Computed values

formula, case, functional, remark, coverage-induced change in adsorption energy from the clean surface (positive if weaker) [eV]
CH2CH2OH adsorbed on ethylbenzene-precovered Ru(0001) (1.3 PhEt/nm²), "1.59 nm² cell, PhEt: ethylbenzene", RPBE//rev-vdW-DF2, the same calculation in rev-vdW-DF2 missed its lab check on clean surfaces; the clean surface's cell may differ in width, 0.31
Mo(CH2CHCH2)Cp(CO)2 adsorbed on Mo(110) precovered with 1.7 (Cp) per nm², simulation cell of 1.75 nm² in the surface plane, r²SCAN+rVV10//rev-vdW-DF2, the same calculation in rev-vdW-DF2 missed its lab check on clean surfaces; an adsorbed state may be short-lived; it may split as it lands, 0.05
AlI3 adsorbed on Al-terminated θ-CuAl2(001) precovered with 3.8 (Cp) per nm², 1.83 nm² cell, optB88-vdW//rev-vdW-DF2, the same calculation in rev-vdW-DF2 missed its lab check on clean surfaces; the surface itself rearranges; an adsorbed state may be short-lived; the search may have missed a lower arrangement of the layer; the clean surface's cell may differ in width; it binds differently on the clean surface, 0.72
RhCp(CO)2 adsorbed on Rh(111) precovered with 1.9 (Cp) per nm², simulation cell of 1.57 nm² in the surface plane, r²SCAN+rVV10//rev-vdW-DF2, the same calculation in rev-vdW-DF2 missed its lab check on clean surfaces; it may split as it lands; the slab's lower magnetic state isn't used, -0.02